With r2SCAN on r2SCAN+rVV10 geometries, we obtain for a free-standing (111) film of 5 cation layers cut from non-polar orthorhombic (Pbcn) HfO2 (indexed on a 4.9 × 5.7 × 5.2 Å cell, with 2 × (O replaced by NH) on each face per 48 Å² cell) (remark: not checked against measurements; it may have no barrier to the lower form; sensitive to the arrangement of H; only metastable) an abs(E$_{vac}$(top face) − E$_{vac}$(bottom face)) of 0.34 eV.